trigonal Mo2LaCsO8 (space group P-3m1, No. 164) was studied in r²SCAN, where its 5p orbital population per Cs atom (occupied states) equals 6.0, its VBM-referenced center of mass of the occupied Cs 5p partial DOS equals -5.38 eV, its 5d orbital population per La atom (occupied states) equals 1.0, its VBM-referenced center of mass of the occupied La 5d partial DOS equals -2.20 eV, its 4f orbital population per La atom (occupied states) equals 0.2 and its VBM-referenced center of mass of the occupied La 4f partial DOS equals -1.24 eV. rhombohedral AlNi8Zr3 (space group R3m, No. 160) was studied in r²SCAN, where its 4d orbital population per Zr atom (occupied states) equals 3.2, its occupied Zr 4d band center relative to the Fermi level equals -2.82 eV, its 3d orbital population per Ni atom (occupied states) equals 8.8, its occupied Ni 3d band center relative to the Fermi level equals -2.26 eV, its 3p orbital population per Al atom (occupied states) equals 2.5 and its occupied Al 3p band center relative to the Fermi level equals -3.72 eV. Within r²SCAN, tetragonal Pt2RhCo5 (space group I4mm, No. 107) is found to have a 3d orbital population per Co atom (occupied states) of 7.6, an occupied Co 3d band center relative to the Fermi level of -2.97 eV, a 4d orbital population per Rh atom (occupied states) of 8.3, an occupied Rh 4d band center relative to the Fermi level of -3.05 eV, a 5d orbital population per Pt atom (occupied states) of 9.0 and an occupied Pt 5d band center relative to the Fermi level of -3.93 eV. monoclinic Cr2Ti4Ge3C3 (space group C2/c, No. 15) was studied in r²SCAN, where its 4p orbital population per Ge atom (occupied states) equals 2.9, its occupied Ge 4p band center relative to the Fermi level equals -3.53 eV, its 2p orbital population per C atom (occupied states) equals 3.3 and its occupied C 2p band center relative to the Fermi level equals -4.03 eV. Within r²SCAN, LiCr5S8 (space group Cm) is found to have a 3d orbital population per Cr atom (occupied states) of 4.7, a VBM-referenced center of mass of the occupied Cr 3d partial DOS of -2.18 eV, a 3p orbital population per S atom (occupied states) of 4.7 and a VBM-referenced center of mass of the occupied S 3p partial DOS of -2.99 eV. Within r²SCAN, K2ThGe2O6 (space group C2/m) is found to have a 4s orbital population per Ge atom (occupied states) of 0.8, a VBM-referenced center of mass of the occupied Ge 4s partial DOS of -7.05 eV, a 4p orbital population per Ge atom (occupied states) of 1.4, a VBM-referenced center of mass of the occupied Ge 4p partial DOS of -3.78 eV, a 2p orbital population per O atom (occupied states) of 4.9 and a VBM-referenced center of mass of the occupied O 2p partial DOS of -2.44 eV. Within r²SCAN, CoIr5Ga6 (space group Cmmm) is found to have a 4p orbital population per Ga atom (occupied states) of 2.2 and an occupied Ga 4p band center relative to the Fermi level of -5.33 eV. orthorhombic GaAuSc (space group Pnma, No. 62) was studied in r²SCAN, where its 3d orbital population per Sc atom (occupied states) equals 1.8, its occupied Sc 3d band center relative to the Fermi level equals -2.18 eV, its 5d orbital population per Au atom (occupied states) equals 9.5, its occupied Au 5d band center relative to the Fermi level equals -5.49 eV, its 4s orbital population per Ga atom (occupied states) equals 1.3 and its occupied Ga 4s band center relative to the Fermi level equals -6.95 eV. monoclinic IrRhLa3 (space group C2/m, No. 12) was studied in r²SCAN, where its 5d orbital population per Ir atom (occupied states) equals 8.0 and its occupied Ir 5d band center relative to the Fermi level equals -2.67 eV. SrAg (space group Cmcm) was studied in r²SCAN, where its 4d orbital population per Ag atom (occupied states) equals 9.9 and its occupied Ag 4d band center relative to the Fermi level equals -5.03 eV. Within r²SCAN, tetragonal GaSb2O6 (space group P42/mnm, No. 136) is found to have a 4s orbital population per Ga atom (occupied states) of 0.6, an occupied Ga 4s band center relative to the Fermi level of -9.31 eV, a 4p orbital population per Ga atom (occupied states) of 0.7, an occupied Ga 4p band center relative to the Fermi level of -7.26 eV, a 5s orbital population per Sb atom (occupied states) of 1.0 and an occupied Sb 5s band center relative to the Fermi level of -10.24 eV. Within r2SCAN+rVV10, Tl3AgZr2Se6 (space group C2/m) is found to have a 4p orbital population per Se atom (occupied states) of 4.6 and a VBM-referenced center of mass of the occupied Se 4p partial DOS of -3.04 eV. monoclinic RbTeSe (space group C2, No. 5) was studied in r2SCAN+rVV10, where its 4p orbital population per Rb atom (occupied states) equals 6.0, its VBM-referenced center of mass of the occupied Rb 4p partial DOS equals -11.06 eV, its 5s orbital population per Te atom (occupied states) equals 1.9, its VBM-referenced center of mass of the occupied Te 5s partial DOS equals -11.04 eV, its 5p orbital population per Te atom (occupied states) equals 4.1 and its VBM-referenced center of mass of the occupied Te 5p partial DOS equals -2.71 eV. tetragonal Ca8As5Br (space group I-4, No. 82) was studied in r2SCAN+rVV10, where its 4s orbital population per As atom (occupied states) equals 1.8, its VBM-referenced center of mass of the occupied As 4s partial DOS equals -9.56 eV, its 4p orbital population per As atom (occupied states) equals 5.0, its VBM-referenced center of mass of the occupied As 4p partial DOS equals -1.46 eV, its 4p orbital population per Br atom (occupied states) equals 5.7 and its VBM-referenced center of mass of the occupied Br 4p partial DOS equals -5.42 eV. Within r2SCAN+rVV10, triclinic C13H14N2O5S (space group P-1, No. 2) is found to have a 2p orbital population per N atom (occupied states) of 3.3, a VBM-referenced center of mass of the occupied N 2p partial DOS of -5.94 eV, a 3p orbital population per S atom (occupied states) of 4.4 and a VBM-referenced center of mass of the occupied S 3p partial DOS of -1.62 eV. tetragonal Ga2Pd8P (space group P4/mmm, No. 123) was studied in r²SCAN, where its 4d orbital population per Pd atom (occupied states) equals 9.3, its occupied Pd 4d band center relative to the Fermi level equals -2.90 eV, its 4s orbital population per Ga atom (occupied states) equals 1.2, its occupied Ga 4s band center relative to the Fermi level equals -6.51 eV, its 4p orbital population per Ga atom (occupied states) equals 2.0 and its occupied Ga 4p band center relative to the Fermi level equals -3.79 eV. tetragonal PdRh9Cr2 (space group P4/mmm, No. 123) was studied in r²SCAN, where its 3d orbital population per Cr atom (occupied states) equals 4.8, its occupied Cr 3d band center relative to the Fermi level equals -2.36 eV, its 4d orbital population per Rh atom (occupied states) equals 8.2, its occupied Rh 4d band center relative to the Fermi level equals -3.02 eV, its 4d orbital population per Pd atom (occupied states) equals 9.2 and its occupied Pd 4d band center relative to the Fermi level equals -3.45 eV. orthorhombic Ti2CoO5 (space group Cmcm, No. 63) was studied in r2SCAN+U, where its 3d orbital population per Co atom (occupied states) equals 7.2, its VBM-referenced center of mass of the occupied Co 3d partial DOS equals -2.52 eV, its 3d orbital population per Ti atom (occupied states) equals 1.9, its VBM-referenced center of mass of the occupied Ti 3d partial DOS equals -4.07 eV, its 2p orbital population per O atom (occupied states) equals 5.0 and its VBM-referenced center of mass of the occupied O 2p partial DOS equals -3.37 eV. orthorhombic Pu2LaN4 (space group Cmc21, No. 36) was studied in r²SCAN, where its 5d orbital population per La atom (occupied states) equals 1.4, its VBM-referenced center of mass of the occupied La 5d partial DOS equals -2.74 eV, its 4f orbital population per La atom (occupied states) equals 0.2, its VBM-referenced center of mass of the occupied La 4f partial DOS equals -2.18 eV, its 6d orbital population per Pu atom (occupied states) equals 1.6 and its VBM-referenced center of mass of the occupied Pu 6d partial DOS equals -3.05 eV. tetragonal CrSbO4 (space group I41md, No. 109) was studied in r2SCAN+U, where its 2p orbital population per O atom (occupied states) equals 5.0 and its VBM-referenced center of mass of the occupied O 2p partial DOS equals -3.83 eV. Within r²SCAN, monoclinic FeNi2Te2 (space group P21/m, No. 11) is found to have a 3d orbital population per Ni atom (occupied states) of 8.9, an occupied Ni 3d band center relative to the Fermi level of -1.93 eV, a 3d orbital population per Fe atom (occupied states) of 6.7, an occupied Fe 3d band center relative to the Fermi level of -3.11 eV, a 5s orbital population per Te atom (occupied states) of 1.8 and an occupied Te 5s band center relative to the Fermi level of -12.43 eV. Within r²SCAN, Ca2Ni3PdSn4 (space group P-4m2) is found to have a 3d orbital population per Ni atom (occupied states) of 9.0, an occupied Ni 3d band center relative to the Fermi level of -1.74 eV, a 4d orbital population per Pd atom (occupied states) of 9.4, an occupied Pd 4d band center relative to the Fermi level of -3.45 eV, a 5s orbital population per Sn atom (occupied states) of 1.5 and an occupied Sn 5s band center relative to the Fermi level of -7.68 eV. Within r²SCAN, monoclinic LiGeSbO5 (space group C2/c, No. 15) is found to have a 4s orbital population per Ge atom (occupied states) of 0.5, a VBM-referenced center of mass of the occupied Ge 4s partial DOS of -7.20 eV, a 4p orbital population per Ge atom (occupied states) of 1.0, a VBM-referenced center of mass of the occupied Ge 4p partial DOS of -4.03 eV, a 5s orbital population per Sb atom (occupied states) of 0.7 and a VBM-referenced center of mass of the occupied Sb 5s partial DOS of -8.17 eV. M'-TaYO4 (space group P2/c, No. 13) was studied in r²SCAN, where its 4d orbital population per Y atom (occupied states) equals 1.1, its VBM-referenced center of mass of the occupied Y 4d partial DOS equals -2.77 eV, its 5d orbital population per Ta atom (occupied states) equals 2.3, its VBM-referenced center of mass of the occupied Ta 5d partial DOS equals -3.48 eV, its 2p orbital population per O atom (occupied states) equals 4.9 and its VBM-referenced center of mass of the occupied O 2p partial DOS equals -2.13 eV.